MACE-MPA-0 (machine-learned potential) predicts that La2Y2ScAl3O12 (P-4, #81) (remark: doubtful: the cell and its end members may not have kept one structure) has a formation energy referenced to the I-42m phases of LaYAl2O6 and LaYSc2O6 of 8.826 meV/atom.
vdW-DF-cx predicts that LaYScAlO6 (I-4) (remark: doubtful: it includes the strain energy of another functional's geometry) has a formation energy referenced to the I-42m phases of LaYAl2O6 and LaYSc2O6 of -0.490 meV/atom.
DFT-PBEsol gives La2Y2Sc3AlO12 (P-4, #81) (remark: doubtful: the cell and its end members may not have kept one structure) a formation energy referenced to the I-42m phases of LaYAl2O6 and LaYSc2O6 of 9.784 meV/atom.